Task: estimate the r²SCAN result for Br3CdCs2I [Cc, no. 9].
Answer: total magnetic moment per atom 0.00 μB/atom